Q: What does MN15 give for tetragonal SrPbBaBN3 (I4/mmm)?
A: The median optical transition energy is 6.208 eV.

Task: estimate the HSE06 result for orthorhombic HgZn4SSe4 (F222).
Answer: median optical transition energy 6.272 eV

Q: What does r²SCAN give for tetragonal Ag4CuAuV2Te8 (I-4m2)?
A: The median optical transition energy is 2.987 eV and the enthalpy of mixing ΔH_mix from the P-42m end members Ag2CuVTe4 and Ag2AuVTe4 is 1.325 meV atom⁻¹.

Q: What does r2SCAN-L give for monoclinic Cd2TaNbO7 (Cm)?
A: The median optical transition energy is 7.615 eV.

Task: estimate the rev-vdW-DF2 result for PdSiS3 (C2/m).
Answer: median optical transition energy 4.395 eV

Task: estimate the PBEsol result for tetragonal Mg4S3Te (P-4m2).
Answer: median optical transition energy 5.994 eV

Task: estimate the MS2 result for cubic IrAsSe (P213).
Answer: median optical transition energy 4.037 eV

Task: estimate the HSE06 result for tetragonal KRbCa2As2 (P4mm).
Answer: median optical transition energy 4.638 eV

Q: What does TPSSh give for monoclinic In4Al2P2SbAs3 (Pm)?
A: The median optical transition energy is 4.471 eV.

Q: What does SCAN+rVV10 give for ZrTeSe4 (P2/m)?
A: The median optical transition energy is 2.666 eV.

Q: What does rSCAN give for ullmannite-type IrBiSe?
A: The median optical transition energy is 2.904 eV.

Q: What does M08-HX give for orthorhombic Ag3AsS4 (Pmn21)?
A: The median optical transition energy is 9.054 eV.